| crystal | space group | case | theory | remark | result |
|---|---|---|---|---|---|
| Al1 Ni1 Ta1 | Amm2 | - | DFT (PBE) | - | largest atomic spin magnetic moment 0.000 μB |
| Si2GeO6 | C2 | +2.25% biaxial strain in the (001) plane | DFT (PBEsol) | - | effective mass of electrons 0.53 mₑ |
| Pt4 Si4 Ti1 Zr3 | Pm | +1% (001) biaxial strain | r2SCAN meta-GGA | - | lattice constant a 6.634 Å; lattice parameter b 3.921 Å; unit-cell edge length c 7.463 Å; theoretical density 10.39 g cm⁻³; average nearest-neighbor distance 2.550 Å; shortest Pt nearest-neighbour distance 2.422 Å |
| Ge1 Li2 Mo1 O6 | R-3 | - | DFT-LDA | doubtful | effective mass of electrons 1.50 mₑ |